r²SCAN gives Sc3PtCu2In3 in P-62m an average QTAIM atomic volume of Sc of 12.1 Å3, an average QTAIM atomic volume of Pt of 24.4 Å3, an average QTAIM atomic volume of Cu of 21.8 Å3 and an average QTAIM atomic volume of In of 22.4 Å3.

r²SCAN predicts that Au3Ag5Ba2 in Ibam, no. 72 has an average QTAIM atomic volume of Ba of 26.7 Å3, an average QTAIM atomic volume of Ag of 21.9 Å3 and an average QTAIM atomic volume of Au of 27.3 Å3.

r²SCAN predicts that Rh3Ba4O10 in P2_1/c, no. 14 has an average QTAIM atomic volume of Ba of 23.0 Å3, an average QTAIM atomic volume of Rh of 10.7 Å3 and an average QTAIM atomic volume of O of 13.0 Å3.

r²SCAN gives ZrHfY2P4 in P2/m, no. 10 an average QTAIM atomic volume of Y of 14.6 Å3, an average QTAIM atomic volume of Hf of 13.6 Å3, an average QTAIM atomic volume of Zr of 13.8 Å3 and an average QTAIM atomic volume of P of 26.3 Å3.

r²SCAN predicts that CaLaMgAl2Si3O13H in P2_1/m, no. 11 has an average QTAIM atomic volume of O of 14.0 Å3.

r²SCAN predicts that RhRuMnSi in F-43m, no. 216 has an average QTAIM atomic volume of Mn of 9.3 Å3, an average QTAIM atomic volume of Ru of 15.8 Å3, an average QTAIM atomic volume of Rh of 15.7 Å3 and an average QTAIM atomic volume of Si of 11.1 Å3.

r²SCAN gives Cu2O3 in Ia-3, no. 206 an average QTAIM atomic volume of Cu of 8.2 Å3 and an average QTAIM atomic volume of O of 10.8 Å3.

r2SCAN+rVV10 predicts that SnIn2HgI4 in C2/m, no. 12 has an average QTAIM atomic volume of Hg of 34.5 Å3, an average QTAIM atomic volume of In of 28.1 Å3, an average QTAIM atomic volume of Sn of 24.7 Å3 and an average QTAIM atomic volume of I of 44.2 Å3.